First-principles data

isolated Sb⁰–W⁰ atom pair, lowest electronic state found, interaction energy divided by the bare nuclear Coulomb repulsion
functional: scalar-relativistic r2SCAN
remark: not checked against measurements
screening function (0.9 Å apart): 0.00758
screening function (1 Å apart): 0.00536

Er-substituted polar orthorhombic Hf₀.₅Zr₀.₅O₂ with Er on 18.8% of cation sites and 4.69% of the O sites vacant to compensate it, mechanically free, single Hf₁₃Zr₁₃Er₆O₆₁ SQS, monodomain, long axis as 1, polarization as 3, sign of P taken from the fluorite reference
functional: HSE06
remark: not checked against measurements; the polar phase is strongly distorted; a more distorted form of the stress-free polar phase is lower; functionals disagree widely
piezoelectric constant d33: -0.8 pm/V
piezoelectric constant d33,f of a clamped film (along c): -1.32 pm/V

Si(OH)₃–OSi(OH)F₂ + H2O (aqueous Si–O cleavage, SiO₂ cluster model), +3 explicit H2O, pure H2O, associative
functional: ωB97M-V/SMD//B3LYP-D4
remark: this method missed its lab check
Gibbs energy of the reactant complex relative to the separated reactants (25 °C): 0.3 kJ/mol
Gibbs energy of the intermediate relative to the separated reactants (adduct, 25 °C): 67.9 kJ/mol
Gibbs energy of the product complex relative to the separated reactants (25 °C): 11.8 kJ/mol

Ru (P6₃/mmc, #194), Zr_Ru
functional: r2SCAN + defect scattering theory
residual resistivity in the dilute limit (averaged over directions): 4.45 μΩ cm per at.%
residual resistivity in the dilute limit (along a): 4.80 μΩ cm per at.%
residual resistivity in the dilute limit (along c): 3.74 μΩ cm per at.%

tetragonal P42/nmc Hf₀.₅Zr₀.₅O₂ with Ti substituting 6.25% of the cations, epitaxial constraint: polar phase (001), biaxial strain +1%, orientation of lowest energy for this phase, 1 SQS, Hf₁₅Zr₁₅Ti₂O₆₄
functional: r2SCAN+rVV10
remark: not checked against measurements; the tetragonal cell is distorted, and is tetragonal only on average
shortest edge of the pseudocubic cell: 5.055 Å
middle edge of the pseudocubic cell: 5.069 Å
longest edge of the pseudocubic cell: 5.295 Å

Sc,F-codoped polar orthorhombic ZrO₂ (Pca2₁) with Sc on 3.12% of cation sites and F on 1.56% of anion sites, stress-free, single Zr₃₁ScO₆₃F special quasirandom structure, collective polarization reversal through the nonpolar tetragonal intermediate
functional: r2SCAN
remark: the same calculation in r2SCAN+rVV10 missed its lab check; real films switch at far lower fields
intrinsic coercive field from the path's steepest slope (forward): 11.0 MV/cm
intrinsic coercive field from the path's steepest slope (backward): 10.0 MV/cm

dissociative attachment of an electron to an isolated Ni(C3H5) molecule to give the allyl anion and atomic nickel
functional: B2GP-PLYP-D3(BJ)//ωB97X-D3(BJ)
remark: not checked against measurements
thermochemical threshold energy at 0 K: 1.45 eV

amorphous In-Ga-Zn-O (In:Ga:Zn = 1:1:2), O atom (neighbours Zn at 1.83 Å (which has 3 O), Ga at 1.85 Å (4 O), Zn at 1.95 Å (5 O); 3.48 Å from the defect) at an O vacancy (charge +2; the missing O was bonded to 1 Ga and 2 Zn; nearest metals Zn at 2.4 Å, Zn at 2.5 Å, Ga at 3.0 Å, Zn at 3.6 Å and Zn at 3.6 Å)
functional: HSE06 on r2SCAN geometries
remark: such values missed their lab check; a learned potential made the glass
quadrupole coupling C_Q of ¹⁷O: 4.48 MHz
field-gradient asymmetry η: 0.63

cyclo[CH₂CH₂CH₂CH₂CH₂CH₂]_ads → cyclo[CH₂CH₂CH₂CH₂CH₂CH]_ads + H_ads at the molybdenum (321) surface
functional: optB88-vdW//rev-vdW-DF2
remark: not checked against measurements
reaction energy (each species adsorbed separately): -0.68 eV

InGaZnO₄ with an amorphous structure, Zn atom (bonded to 3 O; to 4 O without the defect; 2.68 Å from the defect) at interstitial H (charge -1; as a hydroxyl; nearest metals Ga at 2.4 Å, Zn at 2.7 Å, In at 2.7 Å, Ga at 2.9 Å and Ga at 3.0 Å)
functional: HSE06 on r2SCAN geometries
remark: such values missed their lab check; a learned potential made the glass; metals trap two of the electrons, and in HSE06 such forms are almost never as stable as charge +1; includes a lasting rearrangement of the glass
quadrupole coupling C_Q of ⁶⁷Zn: 51.9 MHz

otherwise H-passivated (110) surface of Si, band of the Ge-Si stretch of SiH3 bonded to Ge (2 modes per cell) at the reacting site after the step Si2H6(g) → SiH3* + SiH3* (at two bonded surface atoms (bare Ge and bare Ge)), 1.3 nm² supercell
functional: PBEsol
remark: the product may have lower forms
harmonic wavenumber (intensity-weighted mean): 332 cm-1

β-Si₃N₄, Hf_Si
functional: HSE06
emission width at 300 K (hole capture at charge -1): 0.74 eV

a free-standing (100) film of 6 cation layers cut from θ (C2/m) Al2O3, indexed on a 11.8 × 2.9 × 5.6 Å cell, 2×1 cell, with 2 × (O replaced by 2 F) on each face per 33 Å² cell
functional: r2SCAN+rVV10
remark: not checked against measurements
surface energy (mean of both faces, relative to the crystal and free HF and H2O at 0 K): 0.12 J/m2
energy relative to the bulk α (corundum, R-3c) phase and free HF and H2O at 0 K: 97.9 meV per cation
energy of the crystal that it was cut from relative to the bulk α (corundum, R-3c) phase: 76.9 meV per cation
energy change from the bare film (per O replaced by 2 F, taking up HF and giving off H2O, negative if favorable): -0.889 eV
magnitude of the difference between its faces' vacuum levels: 0.00 eV
change in ionisation energy from the bare film (from the bulk band edge, mean of both faces): 1.87 eV

Si4O5N2 on Si(001), Si dangling bond (backed by three Si, a model of the Pb1 centre) near the interface, 1.0 Å into the Si from interface 2, total charge 0, reaction: Si• + H2O → Si-OH + H
functional: RPBE
remark: one path at one site in one model; the bonds that change differ from those named; the released atom ends up bonded, not free; not checked against measurements
energy of the transition state relative to the neutral dangling bond alone and H2O in the gas: 1.68 eV
energy of the final state relative to the neutral dangling bond alone and H2O in the gas: 1.29 eV

IrH(PF₃)₄(g) + 1/2 CH₃OH(g) → Ir(s) + 4 PF₃(g) + 1/2 CH₄(g) + 1/2 H₂O(g)
functional: rev-vdW-DF2
remark: this method missed its lab check, putting depositions too far uphill
electronic reaction energy: 1.41 eV
reaction free energy with each gas at 1 bar (200 °C): -1.42 eV
reaction free energy with each gas at 1 bar (300 °C): -1.96 eV
reaction free energy with each gas at 1 bar (400 °C): -2.49 eV

Er-substituted polar orthorhombic HfO₂ with Er on 6.25% of cation sites and 1.56% of the O sites vacant to compensate it, (001) film, ε_xx = ε_yy = -2%, single SQS cell (Hf₃₀Er₂O₆₃)
functional: r2SCAN
remark: not checked against measurements
lattice constant a: 5.155 Å
lattice constant b: 4.943 Å
lattice constant c: 5.154 Å

gaseous AsH(OMe), name: hydrido(methoxo)arsenic
functional: ωB97X-D3(BJ)
Hirshfeld charge on the As atom: 0.17 e
Hirshfeld charge on the lone H on the central As: -0.03 e
Hirshfeld charge on the methoxo ligand: -0.14 e
Hirshfeld spin population on the As atom: 0.83
Hirshfeld spin population on the lone H on the central As: 0.03
Hirshfeld spin population on the methoxo ligand: 0.14

TaC (Fm3̄m, #225), randomly distributed substitutional S on C sites, 2.9 defects per 100 lattice sites, i.e. 6% of the C sublattice
functional: LDA on PBEsol geometries
density of states at the Fermi level: 0.33 states/(eV atom)

(001)-oriented TiO₂/ZrO₂ superlattice in the rutile structure, 3 and 1 cation planes in turn, stress-free, space group Imma, the ideal rutile cell's axes a ≤ b, single domain at 0 K and fixed strain
functional: PBEsol
remark: the same calculation in r2SCAN+rVV10 missed its lab check; undoped rutile TiO2 comes out much too soft
mean static permittivity: 148
static permittivity normal to the layers: 307
static permittivity along a: 69.0
static permittivity along b: 69.0
static permittivity along c: 307

layered hexagonal (held flat) GaN with Ca on 8.33% of the cation sites and Si on 8.33% of the cation sites, stress-free, one quasi-random Ga40Ca4Si4N48 cell
functional: r2SCAN+rVV10
volume per cation site: 22.37 Å³
c/a ratio: 1.361

near-interface N dangling bond back-bonded to two Si and one Al for Si₃N₄ on polar Al₀.₂₅Ga₀.₇₅N faces, 1.2 Å into the amorphous Si3N4 from interface 1, the metal face, (0001), of Al0.25Ga0.75N against Si3N4, total charge +1, reaction: N-H + H on an anion → bare N + H2
functional: r2SCAN
remark: one path at one site in one model; an end point may not be fully relaxed; the end is hardly a minimum; more than one step, with one saddle converged; a lower spin state wasn't relaxed; no saddle lies above both ends; not checked against measurements
reverse barrier: 0.00 eV

CH₃Cl* → CH₃* + Cl* on the Si-terminated TaSi₂(101̄2) surface
functional: r2SCAN+rVV10//rev-vdW-DF2
remark: the same calculation in rev-vdW-DF2 missed its lab check; a structure isn't fully relaxed
activation barrier from the adsorbed reactant: 0.66 eV
energy of the transition state relative to the gas-phase reactant: 0.25 eV

[MoF₂(OH)₄]²⁻ in aqueous solution, geometry: octahedral, multiplicity: 3
functional: ωB97M-V/SMD//B3LYP-D4 with no outer waters
lowest Wiberg bond order from Mo to F: 0.41
highest Wiberg bond order from Mo to F: 0.44
lowest Wiberg bond order from Mo to hydroxide: 0.54
highest Wiberg bond order from Mo to hydroxide: 0.71

SiF adsorption on Ru/Si-terminated CsCl-type RuSi(110)
functional: RPBE//rev-vdW-DF2
remark: the same calculation in rev-vdW-DF2 missed its lab check
formation energy (against HF(g), SiH4(g) and H2(g)): -1.34 eV

α-cristobalite SiO2(101) with 4.9 single silanols per nm², band of the bend of OH bonded to Hf and Si (one mode per cell) at the reacting site before the step O-HfCl3* + H2S → O-HfCl2(SH)* + HCl (earlier: HfCl4 binds at O-H and loses Cl as HCl), 1.6 nm² cell
functional: PBEsol
remark: such values missed their lab check in r2SCAN+rVV10
harmonic wavenumber: 1142 cm-1

monoclinic HfO₂, Sr_Hf, μ_tot(q = +2) = 2 μB, μ_tot(q = +1) = 1 μB, q = +2 in a metastable atomic configuration
functional: HISS
mass-weighted displacement ΔQ between the charge states (+2/+1): 3.70 amu^½ Å
largest displacement of an atom between the charge states (+2/+1): 0.17 Å

gas-phase dipolar dissociation e⁻ + W(CO)₄ → W(CO)₃⁻ + CO⁺ + e⁻
functional: B2GP-PLYP-D3(BJ)//ωB97X-D3(BJ)
remark: not checked against measurements
thermochemical threshold energy at 0 K: 14.16 eV

Li₂RhIn (F4̄3m, #216), cell and coordinates from the r²SCAN meta-GGA
functional: LAK + Boltzmann transport with a constant relaxation time
remark: the same calculation in r2SCAN missed its lab check on Hall coefficients for a constant mean free path; the mean Hall coefficient's sign depends on the scattering that is assumed
ordinary weak-field Hall coefficient at 295 K (negative if electron-like): 0.326 ×10⁻¹⁰ m³/C

CH + I⁻ channel of DEA to gaseous CHI
functional: ωB97M-V//ωB97X-D3(BJ)
remark: not checked against measurements; a ground state's spin is unsure
thermochemical threshold energy at 0 K: -0.31 eV

anyuiite (AuPb₂), cell and coordinates from the r²SCAN meta-GGA
functional: HSE06
product ρλ of resistivity and mean free path (constant mean free path, along a): 14.2 ×10⁻¹⁶ Ω m²
product ρλ of resistivity and mean free path (constant mean free path, along c): 17.2 ×10⁻¹⁶ Ω m²
product ρλ of resistivity and mean free path (constant mean free path, from the conductivity's mean over directions): 15.1 ×10⁻¹⁶ Ω m²

Al(C₂H₅)₂I/Al₃Sc(111) with mixed Al/Sc termination
functional: optB88-vdW//rev-vdW-DF2
remark: the same calculation in rev-vdW-DF2 missed its lab check on binding energies; an adsorbate has partly split; some starts fell apart, so it may be short-lived
harmonic free energy of adsorption at 10 Pa (200 °C): -0.64 eV
harmonic free energy of adsorption at 10 Pa (300 °C): -0.36 eV
harmonic free energy of adsorption at 10 Pa (400 °C): -0.08 eV

rupture of the silicon–oxygen bond of the low-k organosilicate model compound Si(CH₃)(OH)₂-OSiH₃ by the HF₂⁻ anion in an aqueous medium, 3 additional explicit water molecules, 1 M etchant, associative mechanism
functional: ωB97M-V/SMD//B3LYP-D4
remark: this method missed its lab check
Gibbs energy of the reactant complex relative to the separated reactants (25 °C): 12.5 kJ/mol
Gibbs energy of the first transition state relative to the separated reactants (Si-F forms and H transfer, 25 °C): 57.8 kJ/mol
Gibbs energy of the intermediate relative to the separated reactants (adduct, 25 °C): 44.2 kJ/mol
Gibbs energy of the second transition state relative to the separated reactants (Si-O breaks and H transfer, 25 °C): 50.4 kJ/mol
Gibbs energy of the product complex relative to the separated reactants (25 °C): 8.9 kJ/mol